Compound	Case	Functional	Remark	Result
bare a-InGaZnO4 surface	surface Zn atom (bonded to 3 O, and to Br of the adsorbate; 1.5 Å below the adsorbate-free surface's top heavy atom; one of 2 alike) beside reacted HBr (split into Br (on Zn) and H (on O)), coverage 0.86 per nm²	r2SCAN ΔSCF on r2SCAN+rVV10 geometries	its lab check passed, but had no case like this; one small patch, and a learned potential made the glass; other products may be lower	core-level Zn 2p3/2 binding-energy shift (relative to the substrate's own line) 0.32 eV; initial-state part of the Zn 2p3/2 shift (relative to the substrate's own line) 0.23 eV; final-state (screening) part of the Zn 2p3/2 shift (relative to the substrate's own line) 0.09 eV
hydroxylated wurtzite ZnO(0001), with 5.6 bridging OH per nm²	surface Zn atom (bonded to 4 O; 1.3 Å below the adsorbate-free surface's top heavy atom; one of 4 alike) beside reacted InMe3 (split into C2H6In (on O) and CH3 (on Zn)), coverage 0.92 per nm²	r2SCAN ΔSCF on r2SCAN+rVV10 geometries	its lab check passed, but had no case like this; the slab has an unscreened polarization field; the slab's own field lowers the top's lines by roughly 0.2 eV against the substrate's; other products may be lower	core-level Zn 2p3/2 binding-energy shift (relative to the substrate's own line) 0.45 eV; initial-state part of the Zn 2p3/2 shift (relative to the substrate's own line) 0.26 eV